Calculated properties

According to r²SCAN+rVV10, Ti₂CrTe₆ (C2/m, monoclinic) has a formation enthalpy of -0.7 eV per atom.
At the r²SCAN+rVV10 level, IrLa₆P₂Se₃ (C2/m, monoclinic) shows a formation enthalpy of -1.9 eV per atom.
At the r2SCAN level, NbTiYO₆ (P3̄1c, trigonal) shows a formation enthalpy of -3.4 eV per atom.
According to r2SCAN, Zn₃Ir₂Sr₂ (C2/m, monoclinic) has a formation enthalpy of -0.4 eV per atom.
According to r²SCAN+U, Mn₃LaSr₂O₉ (C2/c, monoclinic) has a formation enthalpy of -2.7 eV per atom.
According to r²SCAN+U, NiRuSbO6 (P-31c) has a formation enthalpy of -1.3 eV per atom.
According to r2SCAN, IrScY (P6̄2m, hexagonal) has a formation enthalpy of -0.8 eV per atom.
At the r2SCAN level, Zn₂Ba₃ (P4/mbm, tetragonal) shows a formation enthalpy of -0.1 eV per atom.
According to r²SCAN+rVV10, CdAgBaCl₆ (C2, monoclinic) has a formation enthalpy of -1.6 eV per atom.
At the r²SCAN+rVV10 level, KSnBi (P63mc) shows a formation enthalpy of -0.3 eV per atom.
At the r2SCAN level, ZnNiSc₂ (P4/mmm, tetragonal) shows a formation enthalpy of -0.4 eV per atom.
At the r2SCAN level, AlPtIrMg (F4̄3m, cubic) shows a formation enthalpy of -0.9 eV per atom.
According to r2SCAN, GaZnV (P4/nmm, tetragonal) has a formation enthalpy of -0.1 eV per atom.
According to r2SCAN, Pt₆PdMg₂ (P4₂/mnm, tetragonal) has a formation enthalpy of -0.5 eV per atom.
According to r2SCAN, Ba4AuSi22 (Ama2) has a formation enthalpy of -0.2 eV per atom.
According to r2SCAN, Bi2MgZrO6 (R3) has a formation enthalpy of -2.3 eV per atom.
At the r²SCAN+rVV10 level, Fr₂SeBr₄ (I4/mmm, tetragonal) shows a formation enthalpy of -1.2 eV per atom.
According to r2SCAN, Au₂Pd₃Fe (Cmmm, orthorhombic) has a formation enthalpy of -0.1 eV per atom.
At the r²SCAN+rVV10 level, NpTlRbSe₃ (P2₁/m, monoclinic) shows a formation enthalpy of -1.3 eV per atom.
At the r2SCAN level, ZrPbGeO₅ (C2/c, monoclinic) shows a formation enthalpy of -2.4 eV per atom.
According to r2SCAN, Sn₂Zn₃Ni₂ (P6₃/mmc, hexagonal) has a formation enthalpy of -0.2 eV per atom.
At the r2SCAN level, SrCaCdF6 (P-31c) shows a formation enthalpy of -3.6 eV per atom.
According to r2SCAN, PtRhSc₂ (P4/mmm, tetragonal) has a formation enthalpy of -1.2 eV per atom.
According to r2SCAN, ScZrP (P-62m) has a formation enthalpy of -1.2 eV per atom.